Calculated properties

diamond(111), with one H on each top C atom, after adsorbing 18.3 O per nm², 0.88 nm² cell; r2SCAN+rVV10 (remark: from a provisional projection); mean ICOHP of the intact C–C back bonds before modification, for surface C bonded to 1 O of the added atoms: -10.78 eV; avg. ICOHP (C–C back bonds, intact), after modification, surface C bound to 1 added O: -10.66 eV
Langmuir–Hinshelwood step cyclo[C(CH$_3$)CH(O)CHCHCH](a) + O(a) → cyclo[C(CH$_3$)CH(O)CHCCH](a) + OH(a) over Ir(100); rev-vdW-DF2 (remark: not checked against measurements); ΔE$_{rxn}$ (species adsorbed separately): 0.24 eV
the reaction MoO2Cl2* → MoOCl2* + O* on Si-terminated Mo3Si(110) precovered with 8.9 Si per nm², 1.35 nm² cell; optB88-vdW//rev-vdW-DF2 (remark: the same calculation in rev-vdW-DF2 missed its lab check on clean surfaces' barriers); E$_{TS}$ − E(gas-phase reactant): -2.22 eV; change in transition-state energy from the clean surface, with both energies relative to the gas: 0.03 eV
zinc-blende SiGe, silicon-site mercury (HgSi), an ordered alloy, charge 0, spin 1, about C3v symmetry, nucleus: Si with 4 Ge at 2.36 to 2.41 Å, 2.36 Å from the atom with the most spin, mean of 3 alike; DD-PBE0 on HSE06 geometries (remark: the ground state is unsure); N↑ − N↓ in the atom's Voronoi cell: 0.012 electrons
the aqueous oxidation of the Si-H bond of Si(SiH3)F2-H (a cluster model of silicon) by ClO⁻, 3 further explicit waters, etchant at 1 mol/L, an alternative to the lowest path found, multistep oxidation; ωB97M-V/SMD//B3LYP-D4 (remark: this method missed its lab check; rough, as a constrained structure stands in for a saddle; only the oxidant's O transfer was searched, and its Cl transfer may be much faster); Gibbs free energy of activation ΔG‡ at 25 °C for the greatest climb from the reactants or any previously reached minimum: 56.8 kJ/mol
sapphire (aluminum(III) oxide), carbon-zinc pair (CO–ZnAl), charge +2, spin 1/2, about C1 symmetry, nucleus: Al with 5 O at 1.84 to 1.99 Å and 1 C at 2.18 Å, 2.18 Å from the atom with the most spin; DD-PBE0 on HSE06 geometries (remark: the isotropic part lacks core polarization); ²⁷Al Fermi contact coupling A$_{iso}$: 16.8 MHz; ²⁷Al anisotropic hyperfine constant b (A∥ = a + 2b): 5.91 MHz
thermal atomic layer deposition of nickel on Ni(111) from Ni(dmap)2 and HCOOH, dosed in that order, doses: 10 Pa for 2 s then 100 Pa for 10 s, with 5 s purges, dmap: 1-dimethylamino-2-propoxide; a mean-field microkinetic model on rev-vdW-DF2 (worse than guessing on published processes) (remark: this model missed its lab check; may miss an oxide, with no Hubbard U; the model has no sink for the precursor's carbon, so any that stays limits growth; no sign that the precursor is stable; rests on which adsorbates are assumed to crowd each other; the precursor may go on decomposing, so the real window may end far lower; the film may be impure); upper temperature limit of the ALD window (scanned from 50 to 400 °C): 325 °C
rutile GeO2 in P42/mnm, Rh on Ge's site, net spin 1 μB at charge 0 and 0 μB at charge -1; HISS (remark: such values missed their lab check); Franck–Condon relaxation energy in charge state 0 after a vertical transition from charge state -1: 0.80 eV; Huang–Rhys factor on the q = 0 potential energy surface, starting from the q = -1 structure: 9.8; ħω_eff, charge state q = 0, along the 0/-1 configuration coordinate: 75 meV; Franck–Condon relaxation energy in charge state -1 after a vertical transition from charge state 0: 0.81 eV; Huang–Rhys factor on the q = -1 potential energy surface, starting from the q = 0 structure: 9.9; ħω_eff, charge state q = -1, along the 0/-1 configuration coordinate: 77 meV
surface reaction SiH$_2$I$_2$* → SiH$_2$I* + I* over IrSi(011), Si-terminated, axes b < a < c, with a preadsorbed Cl density of 8.9 per nm², 1.57 nm² cell; harmonic transition-state theory on rev-vdW-DF2 (remark: this method missed its lab check on clean surfaces' barriers; DFT didn't follow the whole path); log10 of the backward rate constant in site⁻¹ s⁻¹ at 300 °C and unit coverages: -4.2
Ni3Al in Pm-3m, interstitial S, most stable site, S next to 6 Ni; r2SCAN (remark: run without spin, though r2SCAN would give the crystal moments); minimum S-Ni distance: 2.00 angstrom; distance between the S atom and the closest Ni site of the perfect lattice: 1.76 angstrom
SiH3(NMe2) adsorbed on bare Ge(111), with adatoms and rest atoms (2×2), coverage 0.60 per nm², intact; HSE06-D3//r2SCAN+rVV10 (remark: the same calculation in r2SCAN+rVV10 missed its lab check); binding energy to the surface (negative if bound): -0.76 eV
monoclinic As2Se3 in P21/c, Rh on As's site, on the 4e site with 3 Se neighbours at a mean 2.42 Å; DD-RSH-CAM; d$_{min}$(Rh–Se), q = +2: 2.37 angstrom; Rh off-site displacement, q = +2: 1.09 angstrom; d$_{min}$(Rh–Se), q = 0: 2.35 angstrom; Rh off-site displacement, q = 0: 0.50 angstrom; d$_{min}$(Rh–Se), q = -1: 2.45 angstrom; Rh off-site displacement, q = -1: 0.48 angstrom
amorphous InGaZnO_x (In/Ga/Zn molar ratio 1/4/1), O atom (bonded to 3 Ga; 3.06 Å from the defect) at an O vacancy (charge 0; the missing O was bonded to 1 In and 3 Ga; nearest metals Ga at 1.5 Å, Ga at 2.0 Å, Ga at 2.4 Å, In at 2.5 Å and Ga at 3.2 Å); LAK on r2SCAN geometries (remark: such values missed their lab check; a learned potential made the glass); nuclear quadrupole coupling constant C_Q of ¹⁷O: 5.77 MHz
indium zinc oxide (amorphous, 1 In per 5 Zn), In atom (neighbours O at 2.13, 2.14, 2.17, 2.18, 2.19 and 2.23 Å; nearest metal Zn at 2.87 Å), defect-free, quenched sample 3; HSE06 ΔSCF on r2SCAN geometries (remark: not checked against measurements; a learned potential made the glass); In 3d core-level binding energy shift relative to the In average in the defect-free film: -0.52 eV
splitting of a free MoCl$_4$(OH) molecule into neutral MoCl$_3$(OH) and Cl fragments; CCSD(T)//ωB97X-D3(BJ) (remark: not checked against measurements; some of this molecule's thresholds have a large triples correction); bond cleavage energy at 0 K: 2.23 eV
Ge–O bond cleavage in Ge(OGeH$_3$)(OH)$_2$-OGeH$_3$ (a cluster model of GeO$_2$) by H$_3$PO$_4$ in aqueous solution, 3 further explicit waters, etchant at 1 mol/L, associative path; PBE0-D3(BJ)/SMD//B3LYP-D4 (remark: this method missed its lab check); G(reactant complex) − G(separated reactants) at 25 °C: -2.8 kJ/mol; Gibbs free energy at 25 °C of adduct intermediate Int1 referenced to the infinitely separated reactants: 24.9 kJ/mol; G$_{rel}$ of intermediate 2 (adduct, 25 °C, reference: reactants at infinite separation): 17.3 kJ/mol; G(TS2) − G(separated reactants) for the Ge–O bond-breaking step at 25 °C: 30.1 kJ/mol; Gibbs free energy change from the separated reactants to the product complex at 25 °C: 1.3 kJ/mol